Computed values

* SiO₂-covered Si(111), Si atom (bonded to 3 O at 1.61 to 1.66 Å and 1 Si at 2.55 Å; 1.4 Å from the defect's centre; 2.8 Å into the amorphous SiO2 from the interface) at an O vacancy (charge 0; 3.8 Å into the amorphous SiO2 from the interface) in a stack: r2SCAN ΔSCF on HSE06 geometries (remark: atoms' shifts narrowly missed their lab check; one small model of the interface; the frozen core made Si's shifts 12% too large in test molecules; includes this model's interface dipole) Si 2p BE shift (zero at the mean line inside defect-free Si) 3.20 eV